Computed values

## InIr2S4 [Fd-3m]
r²SCAN+rVV10 results
E_form: -0.50 eV atom⁻¹

## (10-11)-oriented Ni3O8Pd surface [R-3m], no spin
r²SCAN results
surface energy σ: 1.81 J/m2

## Mg2Sn2AsP3 [C2]
Boltzmann equation in r²SCAN+rVV10 results
proportion of κL due to wave-like phonon tunnelling at 300 K (Boltzmann equation, r2SCAN): 0.51 %
lattice thermal conductivity anisotropy ratio κ_max/κ_min at 300 K (BTE, r2SCAN): 1.26
worst-direction phonon thermal conductivity kph at 300 K (Boltzmann transport, r2SCAN): 12.76 W m⁻¹ K⁻¹
⟨Γ/ω⟩ (phonon BTE, r2SCAN, 300 K): 0.81 %
average lattice thermal conductivity at 300 K from the Boltzmann transport equation with r2SCAN: 14.25 W m⁻¹ K⁻¹

## Al2O5Sn [P2/m]
r²SCAN results
D_calc: 4.02 g/cm³
energy relative to competing phases: 99 meV/atom
cohesive energy: 5.73 eV atom⁻¹